| Formula | Space group | Method | E$_{form}$ [eV atom⁻¹] |
|---|---|---|---|
| barium lanthanum oxide (Ba$_{2}$La$_{2}$O$_{5}$) | P4/mmm | LDA | -3.10 |
| Sc$_{3}$P$_{2}$Bi | P6$_{3}$/mmc | GGA-PBEsol | -1.30 |
| magnesium beryllium zinc sulfide (MgBe$_{2}$Zn$_{2}$S$_{5}$) | R3m | r²SCAN | -1.14 |
| Mn-Pt-Cd compound MnPt$_{4}$Cd$_{3}$ | Pmmm | MACE-MPA-0 (machine-learned potential) | -0.33 |